- orthorhombic Hf2PbSrO6 (#44), biaxial ε∥ = +1.5%, (100) plane: AM05 computed band gap 3.49 eV
- triclinic C10H10FeN4O10 (#2), P = 3 GPa: LDA+U computed band gap 0.67 eV
- cubic Cu4AuTb (#216), with the lattice vectors of UAuCu4: DFT-PBEsol computed band gap 0.00 eV
- tetragonal ditantalum silicide (#140), [110] axis strained by +2.4%, remaining dimensions unchanged: DFT (r2SCAN) computed band gap 0.00 eV; vs measured: unstrained Ta2Si (I4/mcm): band gap 0 eV (metallic, no gap)
- trigonal manganese diselenide (#164), spiral magnetic structure, 120° turn angle: hybrid DFT (HSE06) computed band gap 0.00 eV
- monoclinic Cd2Hg8SeS5Te4 (#8), with the lattice vectors of Pb8Cd2SeS5Te4: HISS computed band gap 0.00 eV
- hexagonal LaKO2 (#194), P = 10 GPa: DSH computed band gap 6.60 eV
- monoclinic NiRhSi3Ge (#6): PBEsol+DMFT computed band gap 0.00 eV
- chalcopyrite ZnGeP2 (I-42d), -1.5% biaxial strain in the (110) plane, other dimensions held: hybrid DFT (HSE06) computed band gap 1.90 eV; vs measured: unstrained ZnGeP2 (I-42d): band gap 2.2 eV
- trigonal Ni2RhIr7 (#156), -1.5% [0001] uniaxial strain: r2SCAN+SOC computed band gap 0.00 eV
- CaVMnP2 (I-4m2): hybrid DFT (HSE06) (remark: doubtful) computed band gap 0.00 eV
- Y6AsS4 (Cmcm), on the lattice of Sc6AsS4: hybrid DFT (HSE06) computed band gap 0.00 eV